Computed values

Within r²SCAN ΔSCF, a Ga atom (neighbours O at 1.89, 1.91, 1.96, 1.98 and 2.13 Å; nearest metal Ga at 3.14 Å) in amorphous InGaZnO4 (a-InGaZnO4) (defect-free, quenched sample 5) (remark: not checked against measurements; a learned potential made the glass) is found to have a Ga 2p XPS binding energy shift vs. the mean over Ga atoms in the defect-free film of 0.39 eV.